Compound & Space group & System & Theory & Remark & Result & experiment \\
\hline
Ga3O6Sc & No. 187 & - & LDA & doubtful: it includes the strain energy of another functional's geometry & ΔEf -2.4 eV per atom & - \\
Ba2OPo & No. 129 & - & r2SCAN & without LO-TO splitting & highest optical phonon frequency at Γ 360 1/cm & - \\
tolovkite (IrSbS) & P213 & - & LDA (VWN) & - & calculated Eg^dir 1.532 eV & - \\
AlInO3 & No. 148 & - & r2SCAN & - & mass per unit volume 5.987 g/cm³; mean nearest-neighbor separation 1.935 Å; lattice parameter a 5.098 Å; lattice parameter c 14.03 Å; mean distance between the indium site and the 6 closest atoms 2.196 Å & - \\
molybdenum tribromide & No. 167 & - & r2SCAN & not the ground state; doubtful: two programs disagree under PBEsol & ΔEf -0.8 eV per atom & MoBr3 (phase not stated): formation enthalpy -0.736 eV/atom (298 K) \\
NbSnZr & No. 139 & +3% equibiaxial strain in (110) & PBEsol & without LO-TO splitting & highest optical phonon frequency at Γ 233 1/cm & - \\
NbCo2Cu & Fm-3m & -0.75% biaxial strain in the (001) plane & SCAN & - & N(E) within ~0.2 eV of EF 0.316 states/eV per atom; mean Fermi velocity ⟨vF⟩ 3.330 10⁵ m/s; E_strain 0.652 meV/atom; average in-plane stress (tensile positive) -0.945 GPa & - \\
Al2Ba3O9Zr & No. 164 & - & r2SCAN & - & mean atomic volume 13 Å3/atom & - \\